{"compound": "Cr2Co", "space_group": "I4/mmm", "system": "neutral antisite chromium on the cobalt sublattice, Co-rich case, periodic cell with 27 atoms", "method": "rSCAN", "remark": "doubtful: it includes the strain energy of another functional's geometry", "formation energy [eV]": 0.5}